formula  symmetry  method  electron occupation of the 6s subshell per lead atom  centroid of the occupied Pb 6s PDOS (E_VBM = 0) [eV]  electron occupation of the 6p subshell per lead atom  centroid of the occupied Pb 6p PDOS (E_VBM = 0) [eV]  electron occupation of the 3d subshell per titanium atom  centroid of the occupied Ti 3d PDOS (E_VBM = 0) [eV]
Pb3TiO5  P2_1, no. 4  DFT (r2SCAN)  1.7  -5.72  1.1  -2.72  2.1  -2.90